Simulation summary

At the transition-state theory on r2SCAN+rVV10 level, an isolated Mo adatom on W(110) with 25% Si in the top layer (remark: not checked against measurements; the added element's arrangement is assumed; the prefactor is assumed, and may be tenfold off) shows a rate per path of exchange with a surface atom (25 °C) of 72 s⁻¹, a rate per path of exchange with a surface atom (100 °C) of 11000 s⁻¹, a rate per path of exchange with a surface atom (250 °C) of 3.2e+06 s⁻¹ and a rate per path of exchange with a surface atom (400 °C) of 7.5e+07 s⁻¹.